Computed values

BaSn4Bi [Immm] was studied in DFT (r2SCAN), where its ΔE_f equals -0.30 eV atom⁻¹.